First-principles data

With BEEF-vdW, we obtain for MgYCo$_4$ in F$\bar{4}$3m, No. 216 a formation energy from the elements of -0.1 eV per atom. With PBEsol, we obtain for SnSi$_4$Ge$_2$C in Cm, No. 8 ((001) plane strained biaxially by -4.5%) (remark: doubtful) an E$_{strain}$ of 37.88 meV/atom. Calculations on Ag2ZnGeS2Se2 in Fmm2, orthorhombic with MVS (remark: doubtful) yield a harmonic mean of the directional hole effective masses of 0.830 m0. With HSE06, we obtain for Rb$_3$TeO$_3$F$_3$ in R3, No. 146 (lattice fixed to that of Cs$_3$TeO$_3$F$_3$) a computed minimum direct band gap of 4.295 eV. Calculations on Ra$_2$LaSbO$_6$ in R$\bar{3}$, No. 148 with r²SCAN yield an average electronic part of the relative permittivity of 4.066, an orientationally averaged refractive index in the long-wavelength limit of 2.017 and an optical anisotropy Δn (n$_e$ − n$_o$) of -0.003. With r²SCAN, we obtain for TiSi$_2$O$_6$ in P$\bar{3}$1m, No. 162 an ε(0) of 28. With HSE06, we obtain for SnPb$_4$SeTe$_4$ in C2/m, No. 12 an a-axis lattice constant of 15.04 Å, a b of 4.535 Å, a unit-cell edge length c of 11.11 Å, a ρ of 7.736 g/cm3, a mean distance to the closest neighbouring atom of 3.147 Å and an angle β between the conventional lattice vectors a and c of 119.5 °. Calculations on ordered Na$_{0.5}$Li$_{0.5}$ScSe$_2$ in I$\bar{4}$, No. 82 with LDA yield an effective mass of electrons of 1.58 m0. With PBEsol, we obtain for BaRu$_2$S$_4$O$_2$ in C2, No. 5 (remark: without LO-TO splitting) a highest optical phonon frequency at Γ of 595 cm⁻¹. With MACE-MPA-0 (machine-learned potential), we obtain for SnCSi in P$\bar{3}$m1, No. 164 a Hill-averaged shear modulus G$_H$ of 35.69 GPa, an E$_{Hill}$ of 96.16 GPa, a C$_{11}$ of 165.6 GPa, a C$_{12}$ of 89.44 GPa, a C$_{13}$ of 60.62 GPa and a C$_{33}$ of 190.3 GPa. With LDA, we obtain for AgCuIn$_2$S$_4$ in I$\bar{4}$, No. 82 (remark: doubtful: it includes the strain energy of another functional's geometry) a formation energy from the elements of -0.6 eV per atom. Calculations on MgPb2SnSe4 in C2/m with HSE06 yield an a-axis lattice constant of 14.05 Å, a b of 4.209 Å, a unit-cell edge length c of 7.337 Å, a ρ of 6.790 g/cm3, a mean distance to the closest neighbouring atom of 2.873 Å and an angle β between the conventional lattice vectors a and c of 100.3 °.